LDA run on LaAg3Zn2 (space group No. 191), neutral lanthanum-on-silver antisite defect, simulation box of 36 atoms finished: density of electronic states g(E) within roughly 0.4 eV on either side of the Fermi level = 0.518 states/eV per atom
r²SCAN run on LiO (space group No. 136), neutral vacancy on the lithium sublattice, simulation box of 32 atoms finished: net spin magnetic moment per cell = 1 μB, maximum atom-resolved spin moment = 0.306 μB
AM05 run on Sn6SiO8 (space group I-4m2), Bi substituting for Sn, 1 in 12 (remark: doubtful) finished: net spin magnetic moment per cell = 0.333 μB, maximum atom-resolved spin moment = 0.128 μB
HSE06 run on Ag3Cu3Al (space group No. 160), palladium-on-silver substitution (site 3 of 3), 1-in-12 replacement finished: substitution energy = -0.64 eV
vdW-DF-C09 run on AlCu(010) (space group No. 11), 11.9 Å thick layer finished: density of electronic states g(E) within roughly 0.2 eV on either side of the Fermi level = 0.314 states/eV per atom
r2SCAN+SOC run on TaRh4Al5(110) (space group No. 123), 4.2 Å thick layer (remark: doubtful) finished: density of electronic states g(E) within roughly 0.2 eV on either side of the Fermi level = 0.492 states/eV per atom
LDA run on CuZnGaSe3 (space group Cm), (010) surface, 7.9 Å film finished: computed lowest direct band-gap energy E_dir = 1.336 eV
r²SCAN run on LaPtPdIn(11-20) (space group No. 187), 4.6 Å thick layer finished: γ_surf = 1.04 J/m^2
mBEEF run on La2Mn3RhP4 (space group No. 115) finished: density of electronic states g(E) within roughly 0.4 eV on either side of the Fermi level = 0.760 states/eV per atom
rev-vdW-DF2 run on HfW2O8 (space group No. 12) finished: computed bandgap = 3.64 eV
r2SCAN+rVV10+SOC run on Sr2Au6AgZn (space group No. 12), neutral hydrogen in an interstitial position, simulation box of 30 atoms finished: density of electronic states g(E) within roughly 0.4 eV on either side of the Fermi level = 0.327 states/eV per atom
r²SCAN run on Sc4PtNi2Au (space group R-3m), (10-10) surface, 5.3 Å film finished: mean nearest-neighbor separation = 2.587 Å, height difference between the highest and lowest nuclei in the film = 4.056 Å, shortest interatomic distance = 2.496 Å